[PBEsol] BaIn₂SiGe (space group #107), (100) slab, 6.9 Å film: E_surf = 0.54 J m⁻²